DFT results

At the HSE06-D3(BJ)//r2SCAN+rVV10 level, the etch step (*N)2(*NH)Si(CF3) + HF(g) → (*N)2(*NH)SiF + CHF3(g) (HF replacing CF3) on β-Si3N4(0001) with NH2 and NH coverages of 6.0 and 6.0 nm⁻² (supercell cross-section 1.50 nm²) shows a calculated E_gap (thin slab, incl. surface states, before reaction) of 4.50 eV, a slab HOMO energy vs. vacuum before the reaction step of -5.23 eV, a pre-reaction lowest unoccupied energy level of the slab with respect to vacuum of -0.74 eV, a calculated thin-slab energy gap at the reaction saddle point, taking surface states into account of 3.54 eV, a calculated E_g (thin slab with surface states, after the step, any gaseous product desorbed) of 4.30 eV and a vacuum-referenced energy of the slab's highest occupied state after reaction and desorption of any volatile product of -5.05 eV.
According to HSE06-D3(BJ)//r2SCAN+rVV10, the reaction O-H* + Si2Cl6 → O-Si(SiCl3)Cl2* + HCl (first ligand exchange; SiCl3 = trichlorosilyl) on dried amorphous SiO2, with strained, exposed Si and 1.4 free OH per nm² (slab area 1.45 nm² per cell) (remark: one patch of a glass that a learned potential made) has a calculated energy gap of the unreacted thin slab including surface states of 6.89 eV, a slab HOMO energy vs. vacuum before reaction of -8.95 eV, a lowest unoccupied energy level of the starting slab with respect to vacuum of -2.05 eV, a calculated post-reaction bandgap of the thin slab with surface states included and any volatile product desorbed of 6.50 eV, a vacuum-referenced highest occupied level of the reacted slab once any volatile product has desorbed of -8.40 eV and an E_LUMO of the reacted slab vs. vacuum (any gas-phase product removed) of -1.90 eV.
According to HSE06-D3(BJ)//r2SCAN+rVV10, the etch step (*Ge)GeH3 + *Ge-H → *Ge + *Ge + GeH4(g) (GeH4 leaving, with a neighbour's H; once the site has reacted with 2 H2) on Ge(111), with one H on each top Ge atom (1.25 nm² cell) (remark: its k-points omit Γ, so the gap may be too wide) has a calculated E_gap (thin slab, incl. surface states, before reaction) of 1.88 eV, a slab HOMO energy vs. vacuum before the reaction step of -4.91 eV, a pre-reaction lowest unoccupied energy level of the slab with respect to vacuum of -3.03 eV and a calculated thin-slab energy gap at the reaction saddle point, taking surface states into account of 0.66 eV.
According to r2SCAN+rVV10, the etch step (*GeH)(*Si)2Si(OH) + HF(g) + HF(g) → (*Si)2SiF(OH) + *GeH2 + HF(g) (HF breaking the Si-Ge dimer bond, with a second HF as the proton's relay) on slab of Si0.5Ge0.5(100) with OH and H bonded to the Si and Ge atoms of each dimer, respectively, on alternating sides of the row (initial d(Si–O) = 1.66 Å, d(Si–Si) = 2.35 and 2.36 Å, d(Si–Ge) = 2.47 Å at the reacting Si, 2.47 Å bond cleaved, 1.22 nm² supercell) (remark: its k-points omit Γ, so the gap may be too wide; one random arrangement of the alloy) has a calculated E_gap (thin slab, incl. surface states, before reaction) of 1.49 eV and a calculated E_g (thin slab with surface states, after the step, any gaseous product desorbed) of 1.56 eV.
According to r2SCAN+rVV10, the reaction B(CH3)3(g) → B(CH3)2* + CH3* (dissociative adsorption; the two halves go to the two atoms of one dimer) at whichever two nearby dimer atoms give the lowest path (bare Si and bare Si) on bare (001) face of silicon in its (2×1) phase (slab area 2.36 nm² per cell) (remark: its k-points omit Γ, so the gap may be too wide) has a calculated energy gap of the unreacted thin slab including surface states of 0.58 eV, a calculated E_LUMO − E_HOMO of the thin slab in the TS configuration (surface states counted) of 0.62 eV and a calculated E_LUMO − E_HOMO of the thin slab with the products on the surface (surface states counted) of 0.64 eV.
At the HSE06-D3(BJ)//r2SCAN+rVV10 level, the reaction O-H* + O-In(OH)2* → (O)2In(OH)* + H2O (condensation; following O-H* + InMe3 → O-InMe2* + CH4 and then O-InMe2* + H2O → O-InMe(OH)* + CH4 and then O-InMe(OH)* + H2O → O-In(OH)2* + CH4; the grafted In is bonded to one O and two OH of the surface) on hydroxylated α-Al2O3 (0001) with a bridging OH density of 15.3 nm⁻² (slab area 1.37 nm² per cell) shows a calculated energy gap of the unreacted thin slab including surface states of 5.42 eV, a slab HOMO energy vs. vacuum before reaction of -6.57 eV, a lowest unoccupied energy level of the starting slab with respect to vacuum of -1.16 eV, a calculated E_LUMO − E_HOMO of the thin slab in the TS configuration (surface states counted) of 5.14 eV, a calculated post-reaction bandgap of the thin slab with surface states included and any volatile product desorbed of 4.83 eV and a vacuum-referenced highest occupied level of the reacted slab once any volatile product has desorbed of -6.47 eV.
According to HSE06-D3(BJ)//r2SCAN+rVV10, the reaction O-H* + Si2Cl6 → O-Si(SiCl3)Cl2* + HCl (first ligand exchange; SiCl3 = trichlorosilyl) on hydroxylated m-ZrO2(-111) (2.3 terminal OH, 2.3 bridging OH and 2.3 H2O nm⁻²) (slab area 1.33 nm² per cell) has a calculated energy gap of the unreacted thin slab including surface states of 5.58 eV, a slab HOMO energy vs. vacuum before reaction of -7.37 eV and a lowest unoccupied energy level of the starting slab with respect to vacuum of -1.79 eV.
According to HSE06-D3(BJ)//r2SCAN+rVV10, the reaction BCl3 → BCl2* + Cl* (dissociative adsorption) on bare (-111) surface of monoclinic HfO2 (slab area 1.31 nm² per cell) has a calculated energy gap of the unreacted thin slab including surface states of 5.62 eV, a slab HOMO energy vs. vacuum before reaction of -7.55 eV, a lowest unoccupied energy level of the starting slab with respect to vacuum of -1.94 eV, a calculated E_LUMO − E_HOMO of the thin slab in the TS configuration (surface states counted) of 5.65 eV and a calculated E_LUMO − E_HOMO of the thin slab with the products on the surface (surface states counted) of 5.33 eV.
At the HSE06-D3(BJ)//r2SCAN+rVV10 level, the reaction Ga(C2H5)2* → GaC2H5* + H* + C2H4(g) (β-hydride elimination; the group's β H atom goes to a surface Ga atom that is three or more bonds from its site) at two bonded surface atoms (Ga-H and P-Ga(C2H5)2) on GaP(110), otherwise clean (slab area 1.25 nm² per cell) (remark: its k-points omit Γ, so the gap may be too wide) shows a calculated energy gap of the unreacted thin slab including surface states of 2.40 eV, a slab HOMO energy vs. vacuum before reaction of -5.51 eV, a lowest unoccupied energy level of the starting slab with respect to vacuum of -3.11 eV, a calculated E_LUMO − E_HOMO of the thin slab in the TS configuration (surface states counted) of 2.43 eV, a calculated post-reaction bandgap of the thin slab with surface states included and any volatile product desorbed of 2.41 eV and a vacuum-referenced highest occupied level of the reacted slab once any volatile product has desorbed of -5.56 eV.
At the HSE06-D3(BJ)//r2SCAN+rVV10 level, the etch step *ZnF2 + HCl(g) → *ZnF2-Cl + H (on 1 O), where Cl is shared with Zn (HCl splitting its H-Cl bond) on fluorinated wurtzite ZnO(10-10) with 11.9 F per nm² (supercell cross-section 1.34 nm²) (remark: the surface is metastable, as it has a lower form) shows a calculated E_gap (thin slab, incl. surface states, before reaction) of 3.03 eV, a slab HOMO energy vs. vacuum before the reaction step of -8.91 eV, a pre-reaction lowest unoccupied energy level of the slab with respect to vacuum of -5.89 eV and a calculated thin-slab energy gap with the products still on the surface, taking surface states into account of 2.97 eV.
According to r2SCAN+rVV10, the etch step (*O)SiF3 + HCl(g) → *OH + SiClF3(g) (HCl breaking the last Si-O back bond; once the site has reacted with 2 HF; the site also has a dative bond to *NH2) on amorphous Si2N2O with 1.7 × 10¹⁴ NH2/cm², 3.4 × 10¹⁴ OH/cm² and 3.4 × 10¹⁴ NH/cm² (at the Si whose 1.77 Å bond ruptures, initially bound to F at 1.64, 1.64 and 1.67 Å, N at 1.75 Å and O at 1.77 Å, lateral cell area 1.18 nm²) (remark: its edge-sharing tetrahedra may be unusually reactive; one patch of a glass that a learned potential made; one site of one small amorphous model; the reference surface relaxed to a lower form; the surface is metastable, as it has a lower form) has a calculated E_g (thin slab with surface states, after the step, any gaseous product desorbed) of 4.26 eV.
At the HSE06-D3(BJ)//r2SCAN+rVV10 level, the etch step (*C)2SiF2 + HF(g) + H2O(g) → (*C)SiF3 + *CH + H2O(g) (HF breaking the Si-C back bond, with H2O as the proton's relay; once the site has reacted with 1 HF) on SiC (4H polytype, (0001) surface, each top Si singly H-terminated) (supercell cross-section 0.98 nm²) (remark: on the hexagonally stacked one of this polytype's two terraces; other bonds change too) shows a calculated E_g (thin slab with surface states, after the step, any gaseous product desorbed) of 3.43 eV, a vacuum-referenced energy of the slab's highest occupied state after reaction and desorption of any volatile product of -6.86 eV and a slab LUMO energy vs. vacuum after reaction, with any gas-phase product removed of -3.43 eV.